Compound  Space group  Case  Method  Remark  Substitution energy [eV]
tetragonal VNi  No. 129  gold substitutional on nickel, sublattice concentration 1/16  r2SCAN+rVV10  -  0.70
B2 PdCu  No. 221  platinum substitutional on copper, sublattice concentration 1/16  HSE06  -  0.75
tetragonal MgGa$_{2}$Te$_{4}$  No. 82  cadmium substitutional on magnesium, sublattice concentration 1/5  r²SCAN  -  0.88
tetragonal Ag$_{2}$AlGaTe$_{4}$  No. 82  germanium substitutional on aluminum, sublattice concentration 1/4  PET-OMAD-S (machine-learned potential)  -  1.43
CrSnO2  P63/mmc  Cu substituting for Cr, 1 in 8  r2SCAN+rVV10  -  3.92
L12 CrPt3  Pm-3m  Au substituting for Pt, 1 in 24  r²SCAN  -  0.57
hexagonal ZrPdAs  No. 194  hafnium substitutional on zirconium (site 1 of 2), sublattice concentration 1/16  r²SCAN  -  0.55
monoclinic Ba$_{5}$CrN$_{5}$  No. 12  silicon substitutional on nitrogen (site 1 of 3), sublattice concentration 1/20  r2SCAN+rVV10+SOC  -  2.64
tetragonal NbCuAl$_{2}$  No. 123  cobalt substitutional on copper, sublattice concentration 1/8  optB88-vdW  doubtful: it includes the strain energy of another functional's geometry  0.21
cubic Ba$_{2}$ZrSnO$_{6}$  No. 225  gallium substitutional on tin, sublattice concentration 1/4  PBEsol  doubtful: it includes the strain energy of another functional's geometry  1.13
PdAu3Ag5Sn3  P3m1  In substituting for Pd, 1 in 4  r²SCAN  doubtful  0.29
LiCa2NSe  P4/mmm  C substituting for N, 1 in 8  MACE-MPA-0+D3(BJ) (machine-learned potential)  -  3.42
cubic NiCuAl$_{2}$  No. 225  gold substitutional on copper, sublattice concentration 1/8  PBEsol  -  0.19
hexagonal Ni$_{7}$Sn  No. 187  platinum substitutional on nickel (site 1 of 3), sublattice concentration 1/21  r²SCAN  -  -0.64
hexagonal Ti$_{5}$Ge$_{3}$  No. 193  vanadium substitutional on titanium (8-fold site), sublattice concentration 1/20  r2SCAN+SOC  doubtful: it includes the strain energy of another functional's geometry  0.32
triclinic Ca$_{5}$Au$_{2}$  No. 2  hafnium substitutional on calcium (3-fold site), sublattice concentration 1/20  rMS-RPBEl  doubtful: it includes the strain energy of another functional's geometry  1.59
tetragonal AgGa$_{6}$Sn  No. 123  magnesium substitutional on silver, sublattice concentration 1/4  vdW-DF-cx  doubtful: it includes the strain energy of another functional's geometry  -0.48
B-Ta2O5  C2/c  Au substituting for Ta, 1 in 12  PBEsol  -  11.56
Co2Si-type Pd$_{2}$Sn  -  aluminum substitutional on tin, sublattice concentration 1/8  PBEsol  -  -0.77
FeNiSe4  C2/m  Co substituting for Ni, 1 in 6  BEEF-vdW  doubtful: it includes the strain energy of another functional's geometry  -0.08
tetragonal Y$_{2}$ScAg  No. 123  cadmium substitutional on scandium, sublattice concentration 1/8  HSE06  -  -0.86
tetragonal Y$_{4}$SiGeS$_{2}$  No. 119  bismuth substitutional on germanium, sublattice concentration 1/4  r2SCAN+SOC  -  0.30
rhombohedral Mg$_{3}$V$_{2}$O$_{8}$  No. 166  niobium substitutional on vanadium, sublattice concentration 1/4  r²SCAN  -  -0.66
cubic LiTaCoGa  No. 216  hafnium substitutional on tantalum, sublattice concentration 1/8  MS-PBEl  doubtful: it includes the strain energy of another functional's geometry  -0.17
orthorhombic Y$_{2}$Pt$_{4}$NiGa$_{3}$  No. 21  gold substitutional on platinum (site 2 of 3), sublattice concentration 1/12  PBEsol  -  0.92
Ti2Ir6B  P4/mmm  Fe substituting for Ir (13-fold site), 1 in 24  PET-OMat-S (machine-learned potential)  -  0.62
Mg2Rh5ZnB2  P4/mbm, No. 127  Ag(Mg) defect, 1 of 8 replaced  MACE-MPA-0 (machine-learned potential)  -  1.89
orthorhombic PtSi  No. 62  beryllium substitutional on platinum, sublattice concentration 1/16  rev-vdW-DF2  doubtful: it includes the strain energy of another functional's geometry  1.95
Pt2SSeTe2  P-3m1  As substituting for S, 1 in 6  MS1  doubtful: it includes the strain energy of another functional's geometry  -0.81
orthorhombic Ga$_{3}$AlPAs$_{3}$  No. 25  mercury substitutional on aluminum, sublattice concentration 1/4  PBEsol  doubtful  1.70
trigonal Ta$_{2}$NbCN$_{2}$  No. 156  oxygen substitutional on nitrogen (next to 6 Ta), sublattice concentration 1/8  r2SCAN+rVV10  doubtful: it includes the strain energy of another functional's geometry  -1.70
triclinic HfSSe  No. 2  phosphorus substitutional on sulfur, sublattice concentration 1/12  LDA  doubtful: it includes the strain energy of another functional's geometry  2.43